First-principles data

Crystal & Space group & System & Method & Remark & Result \\
\hline
La$_2$CoAuC (lanthanum cobalt gold carbide) & P4/mmm, tetragonal & - & PBEsol & - & V/N 20.2 Å^3/atom \\
Ca$_2$Ni$_2$Ge (calcium nickel germanide) & C2/c, monoclinic & (010) facet, 11.0 Å thick & r2SCAN & - & average nearest-neighbor distance 2.556 Å; vertical distance between the film's topmost and bottommost nuclei 9.897 Å; smallest interatomic separation 2.264 Å \\
intermetallic MgGa$_2$ & I4/mmm, tetragonal & (110) facet, 4.3 Å thick & r2SCAN+SOC & - & workfunction 4.14 eV \\
epsilon-InAu$_3$ & - & (001) facet, 20.5 Å thick & HSE06 & doubtful: it includes the strain energy of another functional's geometry & surface formation energy 0.63 J/m² \\
Sr3Au2Ge2 & C2/m & (001) surface, 7.2 Å film & r2SCAN & - & workfunction 2.86 eV \\
V$_3$WSeTe$_7$ & R3m, rhombohedral & neutral antisite W on the Te sublattice (site 6 of 7), 36-atom supercell & rVV10 & - & D(E) averaged from about 0.4 eV below to about 0.4 eV above E$_F$ 0.489 states/eV per atom; spin polarisation in the vicinity of the Fermi level -9.06 %; total magnetic moment per cell 6.683 μ_B; maximum local spin moment 1.001 μ_B \\
ZnVO$_3$ (zinc vanadium oxide) & P$\bar{1}$, triclinic & (001) facet, 15.0 Å thick & r2SCAN & - & electron affinity (EA) 4.44 eV \\
intermetallic YAu$_2$Al$_2$ & I4/mmm, tetragonal & (100) facet, 6.1 Å thick & PBEsol & - & workfunction 4.07 eV \\
PdAl2 & Fm-3m & W substituting for Pd, 1 in 16 & LDA & doubtful & D(E) averaged from about 0.4 eV below to about 0.4 eV above E$_F$ 0.380 states/eV per atom \\
Cu$_2$Bi$_5$O$_{12}$ (copper bismuth oxide) & C2/m, monoclinic & neutral Bi vacancy (site 2 of 3), 38-atom cell, chemical potentials of the pure elements & r2SCAN & doubtful & formation energy 5.10 eV \\
In2GaAl2N5 & I-4m2 & neutral Al-on-Ga antisite, 50-atom cell & HSE06 & - & theoretical widest band gap in the vicinity of the Fermi level 2.085 eV; theoretical gap between the highest occupied and lowest unoccupied levels 2.085 eV \\
intermetallic Ag$_6$Al & C2/m, monoclinic & (001) facet, 6.3 Å thick & HSE06 & - & D(E) averaged from about 0.2 eV below to about 0.2 eV above E$_F$ 0.254 states/eV per atom \\
NbPt2Pd6 & C2/m & - & r2SCAN+D3(BJ) & - & ΔE$_f$ -0.35 eV/atom \\
Mn2FeB2 & P4/mbm & - & r2SCAN & doubtful; without LO-TO splitting & top zone-centre optical mode 702 cm^-1 \\
SnLiRbBr$_5$Cl & P1, triclinic & - & PBEsol & - & ΔE$_f$ -1.29 eV/atom \\
intermetallic Ba$_3$Mg$_4$Zn$_4$ & I$\bar{4}$2m, tetragonal & neutral Zn vacancy, 33-atom supercell & PBEsol & - & D(E) averaged from about 0.4 eV below to about 0.4 eV above E$_F$ 0.810 states/eV per atom \\